First-principles data

A nearest-neighbor P_Ge–S_Ge pair in diamond-cubic germanium [Fd-3m] (at the measured lattice, charge +1, C3v symmetry, local vibrational mode: the 2nd highest of 2, 2-fold degenerate) was studied in DFT-r2SCAN, where its ν_harm equals 311 cm-1, its harmonic frequency calculated in the 64-atom host supercell with one k-point equals 307 cm-1 and its harmonic frequency with ³⁴S substituted for the defect's ³²S equals 306 cm-1.